DFT results

Compound, Symmetry, Case, Functional, Remark, Result
CoNiAg4 intermetallic, "P4/mmm, #123", -, MACE-MPA-0 (machine-learned potential), -, frequency of the lowest Γ-point optical mode (negative values denote imaginary frequencies) 55.13 1/cm
Pd2GaSi, P4/mmm, -, DFT-PBEsol, -, Debye characteristic temperature from elastic data 264.0 K
ordered GeS0.5Te0.5, "Cm, #8", +0.5% biaxial strain in the (001) plane, DFT-PBEsol, without LO-TO splitting, highest phonon wavenumber at q = 0 (without LO–TO splitting) 209 1/cm
CaZrPt2Sn intermetallic, "I-4m2, #119", -, PET-OMat-S (machine-learned potential), -, C44 17.61 GPa; Voigt-Reuss-Hill Poisson ratio ν_VRH 0.398; longitudinal sound speed in the polycrystalline material 3.723 km s⁻¹; S-wave velocity of the polycrystalline material 1.531 km s⁻¹; Debye characteristic temperature from elastic data 182.6 K
ordered Mg0.8Zn0.2Se, "R3m, #160", -, DFT-r2SCAN, -, ΔEf -1.33 eV per atom
scandium tin telluride (ScSnTe), "P4/nmm, #129", -0.5% biaxial strain in the (001) plane, DFT-PBEsol, -, electronic density of states near the Fermi level (within about 0.2 eV) 0.490 states/eV per atom; energy difference ΔE with respect to the unstrained lattice 0.557 meV/atom; ⟨σ∥⟩ (tension positive) -0.823 GPa
MnTlAl2 intermetallic, "I4/mmm, #139", -, HISS, not the ground state, net magnetization 1.03 μB/atom
HfLiZn, P-6m2, -, DFT (LDA), -, electronic density of states near the Fermi level (within about 0.2 eV) 0.599 states/eV per atom; Fermi-surface average of vF 3.391 10⁵ m/s